DFT (r2SCAN) gives hexagonal Ga₂Hf₆Ni in P6̄2m, No. 189 a formation energy per atom of -0.43 eV atom⁻¹. SevenNet-l3i5 (machine-learned potential) gives hexagonal In₃IrPdZr₃ in P6̄, No. 174 (remark: without LO-TO splitting) a highest Γ-point phonon frequency of 179 cm-1. SevenNet-l3i5 (machine-learned potential) predicts that cubic RuZn in Pm3̄m, No. 221 has a VRH shear modulus G of 33.60 GPa, a VRH-averaged elastic modulus E of 94.50 GPa and a Hill-averaged Poisson ratio of 0.406. hybrid DFT (HSE06) gives CdPd2Zn in Fm-3m a cell volume per atom of 15.8 Å³/atom. hybrid DFT (HSE06) predicts that monoclinic BeP₂ in P2₁/c, No. 14 (at p = 10 GPa) has a maximum first-shell bond length around beryllium of 2.139 angstrom and a ΔV/V_0 of -9.015 %. hybrid DFT (HSE06) predicts that orthorhombic Mo₂Nb₃Ru in Cmmm, No. 65 (remark: doubtful: it includes the strain energy of another functional's geometry) has a formation energy per atom of -0.31 eV atom⁻¹. DFT (r2SCAN) gives tetragonal HgPb₄S₅ in I4/mmm, No. 139 a mass density of 7.592 g/cm³, a mean nearest-neighbor separation of 2.721 angstrom, a unit cell dimension a of 4.221 angstrom, a cell parameter along the c axis of 29.20 angstrom and an average distance from the S site to its 6 nearest neighbors of 2.965 angstrom. DFT (r2SCAN) gives TiMoAs2 in Pmc21 (-2% uniaxial strain along [001]) a cell volume per atom of 16.6 Å³/atom. HSE06+D3(BJ) predicts that triclinic BrCl₂I in P1̄, No. 2 has a bulk modulus B of 11 GPa. OFR2 predicts that tetragonal InNSc₂Y in P4/mmm, No. 123 has a formation energy per atom of -1.20 eV atom⁻¹. HISS+SOC gives hexagonal NaNbO₂ in P6̄m2, No. 187 a bulk modulus B of 168 GPa. BLYP gives orthorhombic InO₄V (at p = 15 GPa) a computed direct band gap of 2.255 eV.